compound, symmetry, system, functional, result
AlCuPdZn, -, "thin (110)-oriented layer, ~11 Å thick, outermost Al replaced by Sn", HSEsol, density of states within about 0.2 eV of the Fermi level 0.231 states/eV per atom
ditungsten boride, "I4/mcm, tetragonal", "(101) slab, 3.6 Å thick film", PBEsol, density of states within about 0.2 eV of the Fermi level 0.728 states/eV per atom
Zr2NbRh, P4/mmm, "(110) surface, 7.0 Å film", PBEsol, density of states within about 0.2 eV of the Fermi level 1.513 states/eV per atom
Ag2Cu3, -, "thin (101)-oriented layer, ~8 Å thick, outermost Ag replaced by Ti", HSE12, density of states within about 0.2 eV of the Fermi level 0.285 states/eV per atom; spin polarisation near the Fermi level 0.93 %; largest spin moment on one atom 1.663 μB